Computed values

When Ba2Ag2Te3 (R-3m) is calculated with r2SCAN, the density ρ is 5.93 g/cm³, the energy relative to competing phases is 23 meV/atom and the atomization energy per atom is 3.62 eV/atom.
When Ag3TaTe4 (P-43m) is calculated with SCAN, the density ρ is 6.58 g/cm³.